When S dopant at the fcc-Cu Σ19[11̄0](331) STGB (substitutional at a Cu site 0.9 Å from the GB plane, one solute per 1.11 nm²) is calculated with r2SCAN meta-GGA (remark: this method missed its lab check), the energy of the segregated solute minus that of the solute on a substitutional site in bulk Cu is -0.65 eV.